First-principles data

[r²SCAN] RbMg2Sb2 [I4/mmm]: density = 4.01 g/cm³, energy above competing phases = 63 meV/atom, cohesive energy = 2.42 eV/atom, states at Fermi level = 0.47 per eV per atom
[r²SCAN] half-Heusler ZrPtSn: density = 10.37 g/cm³, energy above competing phases = -267 meV/atom, cohesive energy = 6.03 eV/atom
[r²SCAN] Mg2Ir [I4/mmm]: density = 8.07 g/cm³, cohesive energy = 3.87 eV/atom, states at Fermi level = 0.29 per eV per atom
[r²SCAN] Au2HfIn [Fm-3m]: density = 14.93 g/cm³, energy above competing phases = 66 meV/atom, cohesive energy = 4.34 eV/atom, states at Fermi level = 0.27 per eV per atom
[r²SCAN] LiTaSiO5 [Cc]: density = 5.13 g/cm³, energy above competing phases = 11 meV/atom, cohesive energy = 6.53 eV/atom
[r²SCAN] CeTcPN [P4/nmm]: density = 7.02 g/cm³, energy above competing phases = 15 meV/atom, cohesive energy = 5.81 eV/atom, states at Fermi level = 0.52 per eV per atom
[r²SCAN+rVV10] ThSbN [I4/mmm]: density = 8.72 g/cm³, energy above competing phases = 8 meV/atom, cohesive energy = 6.14 eV/atom, states at Fermi level = 0.18 per eV per atom
[r²SCAN+rVV10] Tl3BaInI6 [R3c]: density = 5.76 g/cm³, energy above competing phases = 86 meV/atom, cohesive energy = 2.85 eV/atom
[r²SCAN+rVV10] RhSeCl [P63mc]: density = 5.85 g/cm³, energy above competing phases = -56 meV/atom, cohesive energy = 4.04 eV/atom
[vdW-DF3-opt2] Cs2Ag6Cl [P-3], spin polarization neglected: density = 5.87 g/cm³, states at Fermi level = 0.271 per eV per atom
[r²SCAN+rVV10] LiZrSe2 [P-3m1]: density = 5.34 g/cm³, energy above competing phases = 16 meV/atom, cohesive energy = 4.81 eV/atom, states at Fermi level = 0.39 per eV per atom
[r²SCAN+rVV10] TlPb2S2Br [C2/m]: density = 7.46 g/cm³, energy above competing phases = 32 meV/atom, cohesive energy = 3.43 eV/atom
[GGA-PBEsol] AgB2 [P-6m2]: density = 6.39 g/cm³, states at Fermi level = 0.38 per eV per atom
[r²SCAN+rVV10] SnWO4 [C2/c]: density = 7.10 g/cm³, energy above competing phases = 87 meV/atom, cohesive energy = 5.86 eV/atom
[r²SCAN] CaRh6Si4 [P-6m2]: density = 8.08 g/cm³, energy above competing phases = -22 meV/atom, cohesive energy = 5.81 eV/atom, states at Fermi level = 0.32 per eV per atom
[r²SCAN+rVV10] NbMo2NiB3 [Cmcm]: density = 8.51 g/cm³, energy above competing phases = 0 meV/atom, cohesive energy = 6.70 eV/atom, states at Fermi level = 0.26 per eV per atom
[r²SCAN] Ho3In [Pm-3m]: density = 9.12 g/cm³, states at Fermi level = 0.80 per eV per atom
[r²SCAN] SrPtH4 [P4/mmm]: density = 6.13 g/cm³, energy above competing phases = 169 meV/atom
[r²SCAN+rVV10] NbOClF [C2]: density = 3.96 g/cm³, energy above competing phases = 53 meV/atom, cohesive energy = 5.55 eV/atom
[r²SCAN] double perovskite Sr2YSbO6: density = 5.69 g/cm³, energy above competing phases = -72 meV/atom, cohesive energy = 5.67 eV/atom
[r²SCAN+rVV10] LiSr2CuSb2 [P-6m2]: density = 5.10 g/cm³, energy above competing phases = 24 meV/atom, cohesive energy = 3.50 eV/atom
[r²SCAN+rVV10] Cs2AgInP2 [Ibam]: density = 4.95 g/cm³, energy above competing phases = 23 meV/atom, cohesive energy = 2.87 eV/atom
[GGA-PBEsol] Li2Au2Sn [R-3m]: density = 10.25 g/cm³, states at Fermi level = 0.28 per eV per atom
[r²SCAN] BaMgHg [P63/mmc]: density = 5.87 g/cm³, energy above competing phases = 65 meV/atom, cohesive energy = 1.75 eV/atom, states at Fermi level = 0.97 per eV per atom